## o-hafnium oxide [No. 29], Si_Hf center, charge +1, spin 1/2, about C1 symmetry, nucleus: O with 1 Si at 1.87 Å and 2 Hf at 2.10 to 2.23 Å, 2.23 Å from the atom with the most spin
DD-PBE0 on HSE06 geometries results
remark: the electron may be partly the host's own
a_iso(¹⁷O): -47.2 MHz
oxygen-17 anisotropic hyperfine constant b, defined by A∥ = a + 2b: -42.2 MHz
¹⁷O NQCC: -3.25 MHz
spin density integrated over the atom's Voronoi cell: 0.251 electrons